{"compound": "zinc-blende SiGe", "system": "Ag-on-Si substitution, an ordered alloy, charge +1, spin 1, about Cs symmetry, nucleus: Ge with 4 Si at 2.40 Å, 3.84 Å from the atom with the most spin, mean of 2 alike", "method": "HSE06", "remark": "the isotropic part lacks core polarization", "isotropic ⁷³Ge hyperfine constant [MHz]": -3.63, "anisotropic ⁷³Ge hyperfine coupling constant b (A∥ = a + 2b) [MHz]": -1.11}
{"compound": "diamond-cubic Ge", "space_group": "Fd-3m", "system": "Y on Ge's site, at the measured lattice, charge 0, spin 1/2, about C3v symmetry, nucleus: Ge with 3 Ge at 2.51 to 2.52 Å and 1 Y at 3.58 Å, with the most spin", "method": "HSE06", "remark": "this charge is never the stable one; probably depends on the cell's size; sensitive to the k-mesh; the isotropic part lacks core polarization", "isotropic ⁷³Ge hyperfine constant [MHz]": -223, "anisotropic ⁷³Ge hyperfine coupling constant b (A∥ = a + 2b) [MHz]": -7.27}
{"compound": "rutile GeO2", "space_group": "P42/mnm", "system": "Zn on Ge's site, charge -1, spin 1/2, about D2h symmetry, nucleus: Ge with 6 O at 1.87 to 1.91 Å, 5.32 Å from the atom with the most spin, mean of 4 alike", "method": "HSE06", "remark": "the isotropic part lacks core polarization", "isotropic ⁷³Ge hyperfine constant [MHz]": 0.72, "anisotropic ⁷³Ge hyperfine coupling constant b (A∥ = a + 2b) [MHz]": -0.03}
{"compound": "wurtzite aluminum nitride", "system": "O-on-N substitution paired with a Ge-on-Al substitution, charge -1, spin 1/2, about C1 symmetry, nucleus: Ge with 2 N at 1.98 to 2.02 Å, part of the defect and with the most spin", "method": "PBEsol on HSE06 geometries", "remark": "this charge is never the stable one; the isotropic part lacks core polarization", "isotropic ⁷³Ge hyperfine constant [MHz]": -2.00, "anisotropic ⁷³Ge hyperfine coupling constant b (A∥ = a + 2b) [MHz]": -17.8}